First-principles data

Crystal & Symmetry & Case & Method & Result \\
\hline
CaPdO3 & Cmcm, orthorhombic & (130) face & r²SCAN+rVV10 & surface energy 1.53 J/m2 \\
Sr2LaAlGe2O9 & C2/c, monoclinic & - & DFT-r2SCAN & bulk modulus 77 GPa \\
Sr2Mg2Cu3Zn12 & R-3m & - & DFT-r2SCAN & formation energy -0.20 eV/atom \\
SnICl & P3m1 & - & DFT-r2SCAN & density 4.21 g/cm³; energy above competing phases 52 meV/atom; cohesive energy 2.73 eV/atom \\